Computed values

Ta6W5Al(001) surface (#71), d_slab = 20.5 Å
functional: HSE06
E_vac − E_F: 5.06 eV

CsGdTe4 (P4/nbm), neutral Gd interstitial, 24-atom cell, from the pure elements
functional: PBEsol
remark: doubtful
formation enthalpy: 0.39 eV

chalcopyrite cadmium tin arsenide (#122), rhodium replacing tin, 1 out of 8
functional: r2SCAN
ΔE_sub: 1.10 eV

CaMg3Cu3 (P63/m), (0001) surface, 10.6 Å film
functional: r²SCAN+D3(BJ)-ATM
surface energy: 1.05 J m-2

Y4InS2 (#11), gallium replacing indium, 1 out of 4
functional: LDA
remark: doubtful: it includes the strain energy of another functional's geometry
ΔE_sub: -0.12 eV

Al5P2As2Sb (#160), bismuth replacing phosphorus (site 1 of 2), 1 out of 8
functional: r2SCAN
unit-cell edge length a: 4.057 angstrom
c-axis lattice parameter: 49.74 angstrom
mean distance between the dopant and its 4 nearest neighbours: 2.653 angstrom
ΔV_atom/V_atom: 2.218 %

RbK2I3(10-10) surface (#164), d_slab = 13.1 Å
functional: HSE03
calculated bandgap energy: 3.32 eV

TaWGe (#157), zirconium replacing tantalum, 1 out of 9
functional: optPBE-vdW
remark: doubtful: it includes the strain energy of another functional's geometry
ΔE_sub: -0.82 eV

Hf4Pd2AgAu5 (#107)
functional: optPBE-vdW
heat of formation: -0.63 eV/atom

TiIr5 (#65)
functional: PET-OMAD-S (machine-learned potential)
remark: without LO-TO splitting
top zone-centre optical mode: 267 cm-1

Cs2NaMnH6 (P-3m1), neutral Cs interstitial, 60-atom cell, from the pure elements
functional: PET-OMat-S (machine-learned potential)
formation enthalpy: 1.30 eV

Ca2AlGeAs(010) surface (#11), d_slab = 8.5 Å
functional: r2SCAN
surface energy: 0.89 J m-2

Sr2InReO6 (P21/c), (010) surface, 11.5 Å film
functional: r2SCAN
conduction band minimum below the vacuum level: 3.91 eV

Ba2Hf3O8(110) surface (#12), d_slab = 5.7 Å
functional: AM05
remark: doubtful: it includes the strain energy of another functional's geometry
surface energy: 0.91 J m-2

Mg2BeCdS4 (#160), indium replacing cadmium (site 1 of 2), 1 out of 6
functional: r2SCAN
ΔE_sub: 1.34 eV

Hg2PoTe (#123), arsenic replacing polonium, 1 out of 8
functional: r2SCAN
DOS within ~0.4 eV of E_F: 0.555 states/eV per atom